First-principles data

crystal, case, theory, remark, result
a-In–Ga–Zn–O with cation ratio In:Ga:Zn = 3:1:1, "O atom (neighbours Zn at 1.93 Å (which has 4 O), Zn at 1.94 Å (4 O), Zn at 1.96 Å (4 O), In at 2.09 Å (5 O); 2.98 Å from the defect) at an O vacancy (charge +2; the missing O was bonded to 2 In and 2 Zn; nearest metals Zn at 2.2 Å, Zn at 2.7 Å, In at 2.9 Å, Ga at 3.1 Å and Ga at 3.1 Å)", LAK with a full core hole on r2SCAN geometries, such values missed their lab check; a learned potential made the glass, defect-induced shift of the same atom's O K-edge onset -0.37 eV; shift in the center of gravity of the O K-edge absorption relative to the same atom without the defect 0.14 eV
reduced-density amorphous InGaZnO4 (ρ = 5.53 g cm⁻³), "O atom (neighbours Ga at 1.85 Å (which has 4 O), Zn at 1.92 Å (4 O), In at 2.14 Å (5 O), Zn at 2.42 Å (3 O); 2.54 Å from the defect) at an O vacancy (charge 0; the missing O was bonded to 1 Ga and 2 Zn; nearest metals Zn at 1.7 Å, Ga at 1.9 Å, Zn at 2.5 Å, Zn at 3.3 Å and Ga at 3.8 Å)", r2SCAN with half a core hole, such values missed their lab check; a learned potential made the glass; it may ionize in a larger cell, defect-induced shift of the same atom's O K-edge onset -0.19 eV; shift in the center of gravity of the O K-edge absorption relative to the same atom without the defect -0.14 eV
a-In–Ga–Zn–O with cation ratio In:Ga:Zn = 1:1:2, "O atom (neighbours Ga at 1.86 Å (which has 4 O), Zn at 1.99 Å (4 O), In at 2.17 Å (4 O), Zn at 2.21 Å (5 O); 3.74 Å from the defect) at an O vacancy (charge 0; the missing O was bonded to 2 In and 2 Zn; nearest metals Zn at 1.7 Å, In at 1.8 Å, In at 2.5 Å, Zn at 2.6 Å and Zn at 3.5 Å)", r2SCAN with half a core hole, such values missed their lab check; a learned potential made the glass, defect-induced shift of the same atom's O K-edge onset 0.40 eV; shift in the center of gravity of the O K-edge absorption relative to the same atom without the defect -0.05 eV
a-In–Ga–Zn–O with cation ratio In:Ga:Zn = 4:1:1, "O atom (neighbours Ga at 1.88 Å (which has 4 O), In at 2.10 Å (5 O), In at 2.11 Å (4 O); 2.62 Å from the defect) at an O vacancy (charge 0; the missing O was bonded to 4 In; nearest metals In at 1.7 Å, In at 1.9 Å, In at 2.4 Å, In at 2.7 Å and In at 3.5 Å)", LAK with a full core hole on r2SCAN geometries, such values missed their lab check; a learned potential made the glass, defect-induced shift of the same atom's O K-edge onset -0.36 eV; shift in the center of gravity of the O K-edge absorption relative to the same atom without the defect -0.35 eV
amorphous In-Ga oxide (In:Ga = 1:1), "O atom (neighbours Ga at 1.88 Å (which has 3 O), In at 2.12 Å (6 O), In at 2.17 Å (6 O); 3.1 Å from the defect) at an O vacancy (charge 0; the missing O was bonded to 1 In and 2 Ga; nearest metals Ga at 1.5 Å, Ga at 1.6 Å, In at 2.3 Å, In at 3.5 Å and Ga at 3.6 Å)", LAK with a full core hole on r2SCAN geometries, such values missed their lab check; a learned potential made the glass; includes a lasting rearrangement of the glass, defect-induced shift of the same atom's O K-edge onset -0.26 eV; shift in the center of gravity of the O K-edge absorption relative to the same atom without the defect 0.08 eV
a-In–Ga–Zn–O with cation ratio In:Ga:Zn = 1:3:2, "O atom (of a hydroxyl; neighbours Ga at 1.91 Å (which has 4 O), Ga at 1.95 Å (4 O); H at 0.993 Å; 0.99 Å from the defect) at interstitial H (charge +1; as a hydroxyl; nearest metals Ga at 2.4 Å, Ga at 2.5 Å, Ga at 2.5 Å, Ga at 2.7 Å and In at 3.2 Å)", LAK with a full core hole on r2SCAN geometries, such values missed their lab check; a learned potential made the glass, defect-induced shift of the same atom's O K-edge onset 2.04 eV; shift in the center of gravity of the O K-edge absorption relative to the same atom without the defect 1.00 eV
a-In–Ga–Zn–O with cation ratio In:Ga:Zn = 1:3:6, "O atom (neighbours Zn at 1.91 Å (which has 3 O), Ga at 1.93 Å (4 O), Zn at 1.99 Å (4 O), Zn at 2.17 Å (4 O); 2.67 Å from the defect) at an O vacancy (charge 0; the missing O was bonded to 1 Ga and 3 Zn; nearest metals Zn at 1.5 Å, Ga at 1.5 Å, Zn at 2.0 Å, Zn at 2.3 Å and Zn at 3.4 Å)", LAK with a full core hole on r2SCAN geometries, such values missed their lab check; a learned potential made the glass, defect-induced shift of the same atom's O K-edge onset -0.22 eV; shift in the center of gravity of the O K-edge absorption relative to the same atom without the defect -0.11 eV
amorphous Ga2O3, "O atom (neighbours Ga at 1.89 Å (which has 5 O), Ga at 2.05 Å (5 O), Ga at 2.07 Å (4 O), Ga at 2.16 Å (5 O); 3.45 Å from the defect) at an O vacancy (charge +2; the missing O was bonded to 3 Ga; nearest metals Ga at 2.4 Å, Ga at 2.5 Å, Ga at 2.6 Å, Ga at 3.5 Å and Ga at 3.5 Å)", r2SCAN with a full core hole, such values missed their lab check; a learned potential made the glass; includes a lasting rearrangement of the glass, defect-induced shift of the same atom's O K-edge onset -0.06 eV; shift in the center of gravity of the O K-edge absorption relative to the same atom without the defect -0.11 eV
amorphous indium zinc oxide with an atomic In:Zn ratio of 1:1, "O atom (neighbours Zn at 1.93 Å (which has 4 O), Zn at 1.96 Å (2 O), Zn at 1.97 Å (5 O), In at 2.12 Å (5 O); 3.06 Å from the defect) at an O vacancy (charge 0; the missing O was bonded to 1 In and 3 Zn; nearest metals Zn at 1.4 Å, Zn at 1.8 Å, Zn at 1.9 Å, In at 2.3 Å and Zn at 3.0 Å)", LAK with a full core hole on r2SCAN geometries, such values missed their lab check; a learned potential made the glass, defect-induced shift of the same atom's O K-edge onset -0.12 eV; shift in the center of gravity of the O K-edge absorption relative to the same atom without the defect 0.05 eV
amorphous indium zinc oxide with an atomic In:Zn ratio of 1:3, "O atom (of a hydroxyl; neighbours Zn at 1.98 Å (which has 4 O), In at 2.17 Å (5 O), Zn at 2.33 Å (5 O); H at 0.996 Å; 1.0 Å from the defect) at interstitial H (charge +1; as a hydroxyl; nearest metals Zn at 2.5 Å, In at 2.6 Å, Zn at 2.6 Å, Zn at 2.6 Å and Zn at 2.6 Å)", LAK with a full core hole on r2SCAN geometries, such values missed their lab check; a learned potential made the glass, defect-induced shift of the same atom's O K-edge onset 2.00 eV; shift in the center of gravity of the O K-edge absorption relative to the same atom without the defect 0.86 eV
amorphous-phase In2O3, "O atom (of a hydroxyl; neighbours In at 2.18 Å (which has 6 O), In at 2.18 Å (5 O), In at 2.57 Å (6 O); H at 0.970 Å; 0.97 Å from the defect) at interstitial H (charge +1; as a hydroxyl; nearest metals In at 2.6 Å, In at 2.6 Å, In at 2.8 Å, In at 2.8 Å and In at 3.5 Å)", r2SCAN with a full core hole, such values missed their lab check; a learned potential made the glass, defect-induced shift of the same atom's O K-edge onset 2.36 eV; shift in the center of gravity of the O K-edge absorption relative to the same atom without the defect 0.69 eV
a-In–Ga–Zn–O with cation ratio In:Ga:Zn = 10:1:1, "O atom (of a hydroxyl; neighbours In at 2.08 Å (which has 5 O), In at 2.13 Å (6 O); H at 0.970 Å; 0.97 Å from the defect) at interstitial H (charge +1; as a hydroxyl; nearest metals In at 2.5 Å, In at 2.7 Å, Ga at 2.7 Å, In at 2.8 Å and In at 2.9 Å)", r2SCAN with half a core hole, such values missed their lab check; a learned potential made the glass; includes a lasting rearrangement of the glass, defect-induced shift of the same atom's O K-edge onset 2.21 eV; shift in the center of gravity of the O K-edge absorption relative to the same atom without the defect 1.51 eV
a-In–Ga–Zn–O with cation ratio In:Ga:Zn = 5:1:3, hydroxyl's O at interstitial H (charge +1), LAK with a full core hole on r2SCAN geometries, such values missed their lab check; a learned potential made the glass; some sites aren't minima in HSE06; some sites include a lasting rearrangement of the glass, "O K-edge XANES onset energy shift with respect to the same atom in the defect-free host, 16-site average 1.94 eV; O K-edge absorption onset shift relative to the same atom without the defect, minimum over 16 sites 1.47 eV; defect-induced shift of the O K-edge XAS onset for the same atom (highest of 16 sites) 2.38 eV; 1σ scatter of the energy shift of the O K-edge XAS onset over 16 sites 0.30 eV; ΔE_onset at the O K absorption edge (same atom, with defect minus without), mean over the 6 sites with 2 In + 1 Zn coordination 2.04 eV; shift of the onset of the O K-edge absorption (relative to the same atom without the defect, mean over the 5 sites where it's bonded to 3 In) 1.83 eV"
a-In–Ga–Zn–O with cation ratio In:Ga:Zn = 3:1:2, "O atom (neighbours Zn at 2.07 Å (which has 4 O), In at 2.15 Å (5 O), In at 2.20 Å (5 O), In at 2.25 Å (5 O); 3.34 Å from the defect) at an O vacancy (charge +2; the missing O was bonded to 3 In and 1 Zn; nearest metals Zn at 1.9 Å, In at 1.9 Å, In at 2.6 Å, In at 2.9 Å and In at 3.0 Å)", r2SCAN with a full core hole, such values missed their lab check; a learned potential made the glass, defect-induced shift of the same atom's O K-edge onset 0.62 eV; shift in the center of gravity of the O K-edge absorption relative to the same atom without the defect -0.30 eV
a-In–Ga–Zn–O with cation ratio In:Ga:Zn = 2:1:2, hydroxyl's O at interstitial H (charge +1), r2SCAN with half a core hole, such values missed their lab check; a learned potential made the glass; some sites aren't minima in HSE06; some sites include a lasting rearrangement of the glass, "O K-edge XANES onset energy shift with respect to the same atom in the defect-free host, 14-site average 1.87 eV; O K-edge absorption onset shift relative to the same atom without the defect, minimum over 14 sites 1.30 eV; defect-induced shift of the O K-edge XAS onset for the same atom (highest of 14 sites) 2.62 eV; 1σ scatter of the energy shift of the O K-edge XAS onset over 14 sites 0.46 eV; ΔE_onset at the O K absorption edge (same atom, with defect minus without), mean over the 3 sites with 2 In + 1 Zn coordination 1.94 eV; ΔE_onset at the O K absorption edge (same atom, with defect minus without), mean over the 3 sites with 1 In + 1 Zn coordination 1.53 eV"
amorphous In-Ga-Zn oxide (In:Ga:Zn = 2:1:1), "O atom (of a hydroxyl; neighbours Zn at 2.01 Å (which has 4 O), In at 2.22 Å (6 O), In at 2.37 Å (7 O); H at 0.967 Å; 0.97 Å from the defect) at interstitial H (charge +1; as a hydroxyl; nearest metals Zn at 2.3 Å, In at 2.6 Å, In at 2.7 Å, In at 2.9 Å and In at 2.9 Å)", r2SCAN with half a core hole, such values missed their lab check; a learned potential made the glass, defect-induced shift of the same atom's O K-edge onset 2.43 eV; shift in the center of gravity of the O K-edge absorption relative to the same atom without the defect 1.50 eV